Ti₂LaKO₆ (space group I4̄2m) by GGA-PBE (remark: doubtful) → CBM effective mass 1.08 m_0
SnGeO4 (space group Cmmm), (010) surface, 9.8 Å film by GGA-PBE (remark: doubtful: it includes the strain energy of another functional's geometry) → specific surface energy 0.99 J/m2
ZnI₂ (space group P4₂/nmc), two-dimensional crystal, 1L by HSE06@PBE → VBM depth below vacuum 6.63 eV
TiZrHf₂O₈ (space group I4̄), neutral Hf vacancy (4-fold site), supercell size: 24 atoms, reference: pure elements by GGA-PBE (remark: doubtful) → energy of formation 16.17 eV